| formula | symmetry | method | result |
|---|---|---|---|
| Fe3Co | Imma | r2SCAN with spin–orbit coupling | local orbital moment on Co for spin quantisation along the a axis 0.066 Bohr magnetons; mL(Co) with spins along the c direction 0.064 Bohr magnetons |
| V6MnGe | Pm-3 | r2SCAN with spin–orbit coupling | local orbital moment on V for spin quantisation along the a axis -0.006 Bohr magnetons |